DFT results

compound  space group  case  functional  remark  computed bandgap [eV]  experiment
ordered Cd0.8Zn0.2Se  I-4  -  HSE06  -  1.60  -
SrCa7Sn16O40  Fmm2  -  HSE06  -  3.18  -
InEr3S6  Cmc2_1  -  HSE06  4f levels left out  2.97  -
Suzuki-type MgLi6Cl8  Fm-3m  -  HSE06  -  7.58  -
Ga2Ca3N4  C2/c  -  HSE06  -  3.17  -
In2TeSe2  I41md  -  HSE06  -  2.19  -
ordered PbZr0.5Ti0.5O3  P4mm  -  HSE06  -  3.46  -
BiLaO2Br2  Cm  spin-restricted  r2SCAN+rVV10  -  3.39  -
CdCu2GeTe2S2  Fmm2  -  HSE06  -  0.80  -
Ge2SiSe6  C2/c  -  G0W0 with spin-orbit coupling  -  2.37  -
Ba2CdTe3  Pnma  -  HSE06  -  2.16  -
P  C2/m  -  HSE06  -  3.37  P (black phosphorus): band gap = 0.3 eV (multilayer)
InMgCuTe3  C222_1  -  HSE06  -  1.51  -
BiLuTe3  R-3m  -  r2SCAN+rVV10  -  1.27  -
c-Na3PSe4  -  -  HSE06  -  2.09  -
Sr3Cu4Ge4  Immm  -  r2SCAN+rVV10  -  0.00  -